1. tetragonal intermetallic Ta3Nb4Mn [P4/mmm, No. 123], (1 1 0)-oriented surface, 11.3 Å thick film: HSE06 (remark: doubtful: the cells may be in different spin or electronic states, so their differences needn't come from the stated change) work function 4.65 eV
2. tetragonal calcium ruthenium nickel silicide CaRuNiSi2 [I-4m2, No. 119], (1 0 0)-oriented surface, 4.0 Å thick film: BEEF-vdW work function 4.38 eV
3. cubic tin platinum germanide SnPtGe [F-43m, No. 216], (1 1 0)-oriented surface, 8.8 Å thick film: HISS (remark: doubtful) work function 4.69 eV
4. IrRh3 [Pmmm], (110) surface, 6.6 Å film: HSE06 work function 5.04 eV